Calculated properties

According to LAK on r2SCAN geometries, an O atom (bonded to 1 In and 3 Zn at 1.85 to 2.13 Å) in indium zinc oxide (amorphous, 1 In per 3 Zn) (defect-free, quenched sample 6) (remark: such values missed their lab check; a learned potential made the glass) has an oxygen-17 quadrupolar coupling C_Q of 2.69 MHz. According to r2SCAN, an O vacancy holding one H (charge 0; as H on metal; the missing O was bonded to 1 In, 1 Ga and 1 Zn; nearest metals Ga at 2.1 Å, Zn at 2.2 Å, In at 2.2 Å, Zn at 3.3 Å and Zn at 3.5 Å) in In-Ga-Zn oxide (amorphous, 1:3:6 metal atomic ratio) (remark: not checked against measurements; a learned potential made the glass; it may ionize in a larger cell; this form is never the stable one in HSE06) has an rms EPR linewidth ΔB_rms (whole pattern, In, Ga and H hyperfine structure) of 151.5 mT, a square root of the second central moment of the full EPR spectrum due to In, Ga and H hyperfine interactions without the nucleus contributing most of 20.0 mT and a spin PR (fraction of the ~150-atom supercell) of 0.023. According to PBEsol, layered hexagonal (held flat) AlN with Be on 8.33% of the cation sites and Si on 8.33% of the cation sites (stress-free, one quasi-random Al40Be4Si4N48 cell) (remark: not checked against measurements) has a lattice parameter a of 3.250 Å and a c lattice parameter of 4.166 Å. At the ωB97M-V/C-PCM//B3LYP-D4 level, Ge-Ge bond cleavage by F⁻ in the germanium cluster model Ge(GeH3)(OH)2-GeH3 in water (2 further explicit waters, etchant at 1 mol/L, associative path) (remark: this method missed its lab check; ωB97M-V's barriers for Ge and SiGe are far above those from measured etch rates) shows a maximum Gibbs energy rise from the reactants or any minimum to a later transition state at 25 °C of 89.3 kJ mol⁻¹ and a log10 of the pseudo-first-order Eyring rate constant per bond in s⁻¹ at 25 °C and 1 mol/L etchant of -2.8. At the r2SCAN level, an In atom (with a share of the trapped electrons; neighbours O at 2.08, 2.10, 2.11 and 2.20 Å; nearest metal In at 2.86 Å; 2.07 Å from the defect) at an O vacancy (charge 0; the missing O was bonded to 2 In and 1 Zn; nearest metals In at 1.8 Å, Zn at 2.0 Å, In at 2.1 Å, In at 3.5 Å and Ga at 3.5 Å) in In-Ga-Zn oxide (amorphous, 4:2:3 metal atomic ratio) (remark: a learned potential made the glass) shows a change in s-orbital occupation in the atomic sphere relative to the same atom in the defect-free structure of 0.05. According to optB88-vdW//rev-vdW-DF2, a cyclopentadienylrhodium (RhCp) adlayer on Rh(100) (1.16 nm² cell) (remark: not checked against measurements) has an adlayer formation energy per adsorbate at 0.9/nm², with bulk Rh, gaseous CH4 and gaseous H2 as reference states of 4.48 eV, an adlayer formation energy per adsorbate at 1.7/nm², with bulk Rh, gaseous CH4 and gaseous H2 as reference states of 4.41 eV, an adlayer formation energy per adsorbate at 2.6/nm², with bulk Rh, gaseous CH4 and gaseous H2 as reference states of 4.56 eV and an adlayer formation energy per adsorbate at 3.4/nm², with bulk Rh, gaseous CH4 and gaseous H2 as reference states of 4.53 eV. According to DD-RSH-CAM, Ru on Al's site in MgAl2O4 spinel (Fd-3m) has a free-to-bound emission linewidth at room temperature (electron capture in charge state +1) of 0.76 eV. At the rev-vdW-DF2//r2SCAN+rVV10 level, the reaction 1/2 H2(g) → H(surface) on clean Co(0001) surface after uptake of 28.5 H atoms/nm² (0.63 nm² cell) (remark: r2SCAN+rVV10 missed its lab check; a lower structure may exist; its electronic state is in doubt) shows an integral reaction energy at this coverage, averaged from zero coverage of -0.27 eV and a coverage-averaged reaction energy, 19.0 nm⁻² → this coverage of 0.13 eV. At the r2SCAN level, the V_O–V_O complex in monoclinic hafnium oxide (P21/c, No. 14) (on the O site with 4 Hf neighbours at a mean 2.20 Å and the O site with 3 Hf neighbours at a mean 2.08 Å, net spin 1 μB at charge +1 and 0 μB at charge 0) (remark: the host also self-traps holes; such energies were too low in their lab check) shows an Eem for hole capture at q = 0 (vertical, if radiative) of 2.66 eV and an E_opt (vertical), hole photoionization to the valence band from charge +1 of 4.11 eV. According to rev-vdW-DF2, an ordered monolayer of the carboxylic acid C7HF5O2 (R-COOH → RCOO* + H*, R = pentafluorophenyl, H* on a surface anion) on uncoated AlN(10-10) substrate (4.32 molecules per nm², 2 per cell) has a mean molecule–substrate bond count of 1.5 per molecule and an average length of the bonds between the molecule's oxygen and surface aluminum of 1.85 Å. According to r2SCAN, an In atom (bonded to 5 O; 3.37 Å from the defect) at an O vacancy holding two H (charge +2; as one H on metal and a hydroxyl; the missing O was bonded to 4 Zn; nearest metals Zn at 1.9 Å, Zn at 2.0 Å, Zn at 2.2 Å, Zn at 2.4 Å and Zn at 2.7 Å) in indium zinc oxide (amorphous, 1 In per 5 Zn) (remark: such values missed their lab check, which had only other elements; a learned potential made the glass) has a ¹¹⁵In nuclear quadrupole coupling constant (C_Q) of -162 MHz and a quadrupolar asymmetry of 0.83. According to G0W0@ωB97X-D3(BJ)//ωB97X-D3(BJ), gaseous VCp (name: (cyclopentadienyl)vanadium) (remark: not checked against measurements) has a binding energy of occupied level 1 counted down from the HOMO, degenerate levels counted once of 5.9 eV, a binding energy of occupied level 2 counted down from the HOMO, degenerate levels counted once of 8.1 eV, a binding energy of occupied level 3 counted down from the HOMO, degenerate levels counted once of 8.7 eV, a binding energy of occupied level 4 counted down from the HOMO, degenerate levels counted once of 9.4 eV, a binding energy of occupied level 5 counted down from the HOMO, degenerate levels counted once of 9.6 eV and a binding energy of occupied level 6 counted down from the HOMO, degenerate levels counted once of 13.5 eV. According to binary-encounter-Bethe (BEB) theory on G0W0 levels//ωB97X-D3(BJ), gaseous PF2Cl (name: chlorodifluorophosphine) (remark: not checked against measurements) has an incident electron energy at maximum ionization cross section of 88 eV. According to r2SCAN+rVV10, the reaction O-Zr(C5H5)(NMe2)2* + H2O → O-Zr(C5H5)(NMe2)(OH)* + HNMe2 (co-reactant's ligand exchange; following O-H* + ZrCp(NMe2)3 → O-Zr(C5H5)(NMe2)2* + HNMe2; the grafted Zr is bonded to two O and one OH of the surface) on hydroxylated monoclinic ZrO2(001) surface bearing 7.5 bridging OH per nm² (1.07 nm² cell) has a saddle-point distance R(H···N) of the bond formed in the reaction of 2.03 Å, a saddle-point distance R(Zr···O) of the bond formed in the reaction of 2.35 Å, a TS bond length of the scissile O-H bond of 0.98 Å, an interatomic Zr-N distance at the TS for the shorter of two bonds that break of 2.37 Å and an interatomic Zr-N distance at the TS for the longer of two bonds that break of 2.80 Å. According to r2SCAN+rVV10//rev-vdW-DF2, the reaction CH3OH* → CH2OH* + H* on Ru(0001) precovered with 2.9 tmm per nm² (1.02 nm² cell, tmm: trimethylenemethane) (remark: not checked against measurements) has a reaction energy with each species adsorbed separately of -0.01 eV. According to r2SCAN+rVV10, GeO2(110) (rutile, initially clean) following 1:2 O-to-Cl exchange of 3.7 O/nm² (1.07 nm² cell) (remark: sensitive to the slab's thickness) has a mean QTAIM (Bader) atomic charge of added Cl bonded to 2 Ge of -0.50 e and a ⟨d(Cl–Ge)⟩ for added Cl bonded to 2 Ge of 2.305 Å. According to r2SCAN molecular dynamics, one impact of a neutral 25 eV Kr atom on bare W(110) (incident along the normal, on a line that passes 0.87 Å from W at the top and 0.84 Å from W 2.1 Å below the top, slab at 0 K, depths below the host's highest atom, negative above it) (remark: one trajectory, not a mean) has a kinetic energy of the impinging particle at a simulation time of 53.3 fs of 6.29 eV, a kinetic energy of the impinging particle at a simulation time of 70.4 fs of 6.40 eV, a kinetic energy of the impinging particle at a simulation time of 101.2 fs of 8.82 eV, a kinetic energy of the impinging particle at a simulation time of 115.5 fs of 9.04 eV, a kinetic energy of the impinging particle at a simulation time of 129.7 fs of 9.12 eV and a kinetic energy of the impinging particle at a simulation time of 158.1 fs of 9.12 eV. According to HSE06, fluorine interstitial (F_i) in a-In-Ga-Zn-O with In:Ga:Zn = 1:4:1 (at a site where it rests at charge -1 as a fluoride ion, with F bonded to Ga at 1.88 Å, In at 2.18 Å, Fermi level at the conduction band minimum, against ½F2) (remark: a learned potential made the glass; not checked against measurements; one site in one model) has an E_form, charge state -1 of -3.85 eV. According to r2SCAN+rVV10, a surface O atom (bonded to 2 Ta, and to Zr of the adsorbate; 2.6 Å below the adsorbate-free surface's top heavy atom) beside the adsorbed product of the step O-Zr(NMe2)3* + H2O → O-Zr(NMe2)2(OH)* + HNMe2 (earlier: Zr(NMe2)4 binds at O-H and loses NMe2 as HNMe2) on OH-terminated amorphous Ta2O5 (4.7 OH nm⁻²) (coverage 0.79 per nm²) (remark: one small patch, and a learned potential made the glass; the surface is metastable, as it has a lower form; one NMe2 had taken a further hydrogen beforehand, which the equation doesn't show; the product may have lower forms) has an O-Ta bond length (min) of 1.83 Å, a longest O–Ta bond of 2.24 Å and a surface–adsorbate O–Zr bond length of 2.36 Å. According to PW6B95-D3(BJ)//ωB97X-D3(BJ), the gas-phase ligand exchange PtH(CH3)2Cp + SiH4 → PtH2(CH3)Cp + SiH3CH3 (remark: not checked against measurements) has a ΔrH(298 K) of -59.8 kJ mol⁻¹. At the r2SCAN level, the Ti_Cu substitutional defect at the Σ5(310)[001] STGB in fcc Cu (one Ti atom per 0.20 nm² of boundary, pulled along its normal at 0 K with the lateral lattice held, 40-site bicrystal 3.6 Å across at its narrowest with boundaries 12 Å apart) shows a mean in-plane stress at the peak normal stress, tension positive of 13.2 GPa and a shear stress on the boundary plane at the highest normal stress of 0.0 GPa. At the RPBE on r2SCAN geometries level, iridium diffusion by exchange with a vacancy in cubic titanium carbide (TiC) (Fm-3m, No. 225) (on C's site, paired with a vacancy of C) (remark: not checked against measurements) shows a vacancy–solute binding energy, positive for attraction of 0.55 eV. According to r2SCAN, a Ga atom (bonded to 4 O; to 5 O without the defect; 3.96 Å from the defect) at an O vacancy holding one H (charge -1; as H on metal; the missing O was bonded to 1 In and 2 Ga; nearest metals Ga at 1.3 Å, Ga at 2.0 Å, In at 2.2 Å, Ga at 3.5 Å and Ga at 3.6 Å) in amorphous In-Ga oxide (In:Ga = 1:5) (remark: such values missed their lab check; a learned potential made the glass; metals trap two of the electrons, and in HSE06 such forms are almost never as stable as charge +1; the sign means little, as η is near 1) has a ⁷¹Ga quadrupole coupling constant (C_Q) of -17.6 MHz and a quadrupolar asymmetry of 0.92. At the ωB97M-V/SMD//B3LYP-D4 level, Si-O bond breaking by F⁻(aq) in SiO2 modeled as a SiF3-OSi(OH)3 cluster (2 further explicit waters, etchant at 1 mol/L, associative path) (remark: this method missed its lab check) shows a maximum Gibbs energy rise from the reactants or any minimum to a later transition state at 25 °C of 46.2 kJ mol⁻¹ and a log10 of the pseudo-first-order Eyring rate constant per bond in s⁻¹ at 25 °C and 1 mol/L etchant of 4.7. At the rev-vdW-DF2 level, the band of the Si-O stretch of OH bonded to Si (mixed with the bend of OH bonded to Si; motion of the slab's own bonds; the 2nd highest in wavenumber of 3 such; 3 modes per cell) at the reacting site after the step O-H* + SiPh(OMe)3 → O-SiPh(OMe)2* + MeOH on Q³ α-cristobalite SiO2(101) surface (4.9 SiOH nm⁻²) (1.6 nm² cell) (remark: the product may have lower forms) shows a mean bond length ⟨r⟩ of the stretching bonds of 1.636 Å. According to RPBE-D3//r2SCAN+rVV10, CH4 on clean anatase TiO2(001) (coverage 0.78 per nm², intact) (remark: the real surface's reconstruction is left out; the surface is metastable, as it has a lower form) has a binding energy to the surface (negative if bound) of -0.23 eV. According to binary-encounter-Bethe (BEB) theory on G0W0 levels//ωB97X-D3(BJ), gaseous AlH(SiMe3) (name: hydrido(trimethylsilyl)aluminium) (remark: not checked against measurements) has an electron-impact total ionization cross section (TICS) at 50 eV of 17.8 Å², an electron-impact total ionization cross section (TICS) at 70 eV of 17.9 Å², an electron-impact total ionization cross section (TICS) at 100 eV of 16.7 Å², an electron-impact total ionization cross section (TICS) at 200 eV of 12.4 Å², an electron-impact total ionization cross section (TICS) at 500 eV of 6.97 Å² and an electron-impact total ionization cross section (TICS) at 1000 eV of 4.14 Å². At the LAK + Landauer transport level, substitutional Mo on Ti sites at the (131) twin boundary in C54 TiSi2 (2.74 solute atoms per nm², with a the shortest axis and c the longest) (remark: the same calculation in r2SCAN missed its lab check on pure metals' clean boundaries; the solute hardly binds there; the solute's site lies off the boundary plane; may not be converged) shows a change in specific resistance relative to the clean grain boundary of 0.74 fΩ m², a Sharvin-corrected specific resistance of 2.65 fΩ m², a mean electron reflection probability of 62.5 % and an areal Landauer conductance of 0.2357 ×10¹⁵ S/m². At the PBEsol on HSE06 geometries level, F on O's site next to Ge on La's site in hexagonal La2O3 (P-3m1) (charge -1, spin 1/2, on the O site with 4 La at a mean 2.39 Å, about C1 symmetry, nucleus: La with 7 O at 2.34 to 3.10 Å, 3.72 Å from the atom with the most spin) (remark: this charge is never the stable one; the isotropic part lacks core polarization) shows an isotropic part of the ¹³⁹La hyperfine tensor of 14.1 MHz and an anisotropic HF constant b of ¹³⁹La (defined by A∥ = a + 2b) of 3.46 MHz. According to LAK on r2SCAN geometries, Si3Ge (P-4m2) with Zn on 2.08% of the Si sites (7.5×10²⁰ cm⁻³) (ordered alloy, periodic array of neutral dopants, site beside 2 Si and 2 Ge, at the undoped r2SCAN lattice, site symmetry mm2, no spin-orbit coupling) (remark: not checked against measurements; another form is close in energy, and other methods may prefer it; its carriers are neither clearly free nor bound; the valence band edge is ill-defined) has a shift of the lowest minority-spin VBM-derived level upon doping of -0.515 eV, a minority-spin spectral weight of the lowest level of the split valence band edge of 14 %, a ΔE_VBM (doped − undoped, 2nd-lowest sublevel, minority spin) of 0.240 eV, a minority-spin spectral weight of the second-lowest level of the split valence band edge of 43 %, a third-lowest split VBM level, shift on doping, minority spin of 0.418 eV and a weight in the minority-spin spectral function of the third-lowest split valence-band-edge level of 35 %. At the r2SCAN level, the antipolar Pbca phase of Hf0.5Zr0.5O2 with Sr and Ta substituted on 3.12% and 6.25% of the cation sites, respectively (stress-free, one quasi-random Zr15Hf14Ta2SrO64 cell) (remark: not checked against measurements) shows a pseudocubic lattice parameter, shortest axis of 5.033 Å, a middle pseudocubic lattice parameter of 5.090 Å and a longest pseudocubic lattice parameter of 5.256 Å. At the r2SCAN level, an O vacancy with 2 N in place of 2 O beside it near the interface of amorphous HfO2 on amorphous SiO2 (1.2 Å into the amorphous HfO2 from interface 1) (remark: one site in one model; a metastable level in HSE06; involves a charge at which two N have bonded as N2 or its anion; a nearby site is lower; a lower state of another sort isn't counted; the defect moves or rebonds away from this site; includes a wider rearrangement of the stack; an unsure charge correction; the same calculation in HSE06 missed its lab check) shows a (+4/+3) charge transition level above the VBM of amorphous HfO2 of 1.78 eV.